First-principles data

Within LC-ωPBE-D3(BJ)/SMD//B3LYP-D4, the aqueous cleavage of the In-O bond of In(OH)F(H2O)-OIn(OH)2(H2O) (a cluster model of In2O3) by F⁻ (3 further explicit waters, etchant at 1 mol/L, a path on which the metal first binds the new group) (remark: this method missed its lab check; the change with temperature is unreliable; rough, as its top isn't a saddle; the metal has fewer neighbors than in many solids, so may react far more easily than its film; the metal may hold too few waters; ωB97M-V's barriers on metals are below measured ones; forms with a further bridge, which can be much lower, were left out) is found to have a common logarithm of the transition-state theory (TST) rate per bond per second in 1 molar etchant at 80 °C of 8.0. Within r2SCAN ΔSCF on r2SCAN+rVV10 geometries, a C atom (bonded to 2 C and N) of intact adsorbed aniline on fluorinated monoclinic HfO2(-111), with 18.3 F per nm² (coverage 0.76 per nm²) (remark: not checked against measurements; the surface is metastable, as it has a lower form; a bond of the surface opens) is found to have a C 1s core-level shift relative to C bonded to N and 2 C in gas-phase aniline of 0.81 eV, an initial-state part of the C 1s shift (relative to C bonded to N and 2 C in gaseous aniline) of 1.96 eV and a final-state (screening) part of the C 1s shift (relative to C bonded to N and 2 C in gaseous aniline) of -1.15 eV. A surface Rh atom (bonded to 9 Rh, and to N of the adsorbate; 0.2 Å above the adsorbate-free surface's top heavy atom) beside intact adsorbed NF3 on Rh(111) (clean surface) (coverage 1.01 per nm²) was studied in r2SCAN ΔSCF on r2SCAN+rVV10 geometries (remark: its lab check passed, but had no case like this; at best metastable, as a reacted form is lower), where its Rh 3d5/2 XPS peak position on a Fermi-referenced binding-energy scale calibrated with one measured line equals 307.29 eV, its binding energy offset of the rhodium 3d5/2 photoemission peak from the substrate's own peak equals 0.07 eV, its Rh 3d5/2 core-level shift excluding final-state screening, relative to the same line of the substrate equals -0.10 eV and its final-state (screening) contribution to the Rh 3d5/2 binding energy shift from the substrate line equals 0.17 eV. Within ωB97X-D3(BJ), gaseous HfCl2(NEtMe)⁺ (singlet, rearranged, cation of: dichloro(ethylmethylamido)hafnium) is found to have a shortest Hf–Cl distance of 2.297 angstrom and a Hf–N interatomic distance of 1.935 angstrom. gaseous Co(dmap)3 (dmap: 1-dimethylamino-2-propoxo) was studied in PBE0-D3(BJ) (remark: a ground state's spin is unsure), where its energy of the quintet relative to the triplet equals -10.3 kJ/mol and its triplet → BS singlet spin-state energy ΔE equals 28.4 kJ mol⁻¹. Within RPBE-D3//r2SCAN+rVV10, AlMe3 adsorbed on α-cristobalite SiO2(101) with 4.9 Cl per nm² (coverage 0.61 per nm², reacted: split into AlC2H6Cl (with Cl from the surface, unbound) and CH3 (on Si), 1 Al-C bond opened) (remark: not checked against measurements; counts from the monomer, though the vapour can be largely dimers; other products may be lower) is found to have a reactive adsorption energy relative to the gas-phase molecule (negative = exothermic) of -1.35 eV. Within scalar-relativistic r2SCAN, an isolated neutral He–Sb atom pair (lowest electronic state found, relative to the separate atoms) (remark: not checked against measurements) is found to have a pair potential V(r) at r = 0.1 Å of 6848.1 eV, a pair potential V(r) at r = 0.125 Å of 4729.9 eV, a pair potential V(r) at r = 0.15 Å of 3450.1 eV, a pair potential V(r) at r = 0.2 Å of 2058.1 eV, a pair potential V(r) at r = 0.25 Å of 1332.2 eV and a pair potential V(r) at r = 0.3 Å of 893.0 eV. The reaction [S]* + AlMe2(OiPr) → Me* + [S]AlMe(OiPr)* (AlMe2(OiPr) = isopropoxodimethylaluminium) at a full inhibitor layer of butanethiol (bound by BuSH → C4H9* + S* + ½ H2; 2.7 per nm²) on bare W(110) slab (1.48 nm² cell) was studied in r2SCAN+rVV10 (remark: not checked against measurements), where its ΔE_rxn (separated reactants → adsorbed products) equals 0.16 eV. The etch step (*N)2(*NH)Sn(NH2) + HF(g) + H2O(g) → (*N)2(*NH)SnF + H2O(g) + NH3(g) (HF replacing NH2, with H2O as the proton's relay; Sn in place of the reacting Si atom) on β-Si₃N₄(0001) (NH₂: 6.0 nm⁻², NH: 6.0 nm⁻²) (1.50 nm² cell) was studied in HSE06-D3(BJ)//r2SCAN+rVV10 with a ωB97M-V cluster correction (remark: r2SCAN+rVV10 missed its lab check on barriers), where its activation barrier (from an intermediate) equals 0.31 eV, its barrier height relative to the separated reactants equals -0.77 eV, its activation barrier in the backward direction from an intermediate equals 0.77 eV and its effective barrier (largest energy rise from an earlier to a later state along the pathway, including desorption) equals 0.96 eV. the reaction CH2CNCH* + O* → CH2CNC* + OH* on Ir(111) was studied in optB88-vdW//rev-vdW-DF2 (remark: not checked against measurements), where its energy change of the surface reaction, each species adsorbed on its own equals 0.52 eV. polar orthorhombic (Pca21) HfO₂ with Al on 12.5% of the cation sites and compensating vacancies on 3.12% of the O sites (stress-free, one quasi-random Hf28Al4O62 cell) was studied in HSE06 hybrid DFT (remark: a more distorted form of the stress-free polar phase is lower), where its mean static relative permittivity at constant strain equals 23.4, its low-frequency dielectric constant along [100], the long axis, at constant strain equals 18.7, its clamped static relative permittivity along b equals 23.4 and its clamped static relative permittivity along the polar axis c equals 28.3. GaAs (F-43m) at 6.25% C occupancy of the Ga site (1.4×10²¹ C atoms per cm³) (periodic array of neutral dopants, at the undoped r2SCAN lattice, no spin-orbit coupling) was studied in HSE06 on r2SCAN geometries (remark: not checked against measurements; its carriers are neither clearly free nor bound), where its E_V(doped) − E_V(undoped) with the host cores aligned equals -0.045 eV, its fraction of spectral weight preserved at the valence band edge equals 93 %, its percentage contribution of carbon to the valence band maximum (VBM) equals 1.2 % and its valence band edge spin splitting (minority minus majority) equals 0.018 eV. Within r2SCAN meta-GGA, an O atom (bonded to 2 In and 1 Ga at 1.84 to 2.23 Å) in amorphous In-Ga mixed oxide with a molar In-to-Ga ratio of 1:1 (defect-free, quenched sample 2) (remark: such values missed their lab check; a learned potential made the glass; the sign means little, as η is near 1) is found to have an oxygen-17 quadrupolar coupling C_Q of 4.17 MHz and an EFG asymmetry parameter η of 1. A Zn atom (with a share of the trapped electrons; neighbours O at 1.92, 1.95 and 2.41 Å; nearest metal Ga at 2.57 Å; 1.67 Å from the defect) at an O vacancy (charge 0; the missing O was bonded to 1 In, 2 Ga and 1 Zn; nearest metals Zn at 1.7 Å, Ga at 1.8 Å, Ga at 1.9 Å, In at 2.5 Å and Zn at 3.7 Å) in underdense amorphous InGaZnO₄ of density 5.24 g/cm³ was studied in HSE06 on r2SCAN geometries (remark: such values missed their lab check; a learned potential made the glass), where its C_Q (e²qQ/h) of ⁶⁷Zn equals 38.4 MHz and its EFG asymmetry parameter η equals 0.22. aqueous Ge-Si scission with HF₂⁻ as the etching species (GeH(SiH₃)(OH)-SiH₃ cluster for SiGe) (3 further explicit waters, etchant at 1 mol/L, an alternative to the lowest path found, direct path with no adduct) was studied in PBE0-D3(BJ)/SMD//B3LYP-D4 (remark: this method missed its lab check; ωB97M-V's barriers for Ge and SiGe are far above those from measured etch rates), where its ΔG‡ at 25 °C (maximum rise in G from the reactants or any prior minimum) equals 144.8 kJ mol⁻¹. the Σ41 (910)[001] symmetric tilt grain boundary in bcc Mo was studied in DFT (PBEsol) (remark: not checked against measurements; may depend on the cell's size), where its separation work equals 5.66 J m⁻².